DFT results

* lanthanum copper zirconium nitride (LaCuZr2N4) (P21/m), Zn at the Cu position, 1-in-4 replacement: HSE06 calculated maximum gap around the Fermi energy 0.541 eV, calculated occupied-unoccupied gap 0.000 eV
* InGaB2As4 (P1), Si at the Ga position, 1-in-4 replacement: HSE06 calculated maximum gap around the Fermi energy 0.307 eV, calculated occupied-unoccupied gap 0.000 eV
* Sn3PtS3Se5 (P3m1), Bi at the Pt position, 1-in-4 replacement: MS-B86bl (remark: doubtful: the moment doesn't fit the electron count, so bands are partly filled on this k-mesh) calculated maximum gap around the Fermi energy 0.398 eV, calculated occupied-unoccupied gap 0.000 eV
* InSb5Te9 (P3m1): HSE06 calculated maximum gap around the Fermi energy 0.302 eV, calculated occupied-unoccupied gap 0.302 eV
* N5S5Cl (C2/c), Se at the Cl position, 1-in-4 replacement: rVV10 (remark: doubtful) calculated maximum gap around the Fermi energy 0.317 eV
* PbB2O3F2 (P31m), neutral Cu at an interstitial site, 24 atoms/cell: r²SCAN50 calculated maximum gap around the Fermi energy 4.260 eV, calculated occupied-unoccupied gap 3.012 eV, net spin magnetic moment per cell 1 μB, largest atomic spin magnetic moment 0.385 μB
* magnesium cadmium tin oxide (Mg2CdSn3O6) (Cm), neutral Cd monovacancy, 48 atoms/cell: revTPSS calculated maximum gap around the Fermi energy 1.302 eV, calculated occupied-unoccupied gap 0.188 eV
* InGa3Te2Se2 (R3m), neutral Se monovacancy (site 1 of 2), 32 atoms/cell: HSE06+D3(BJ) calculated maximum gap around the Fermi energy 1.069 eV, calculated occupied-unoccupied gap 1.069 eV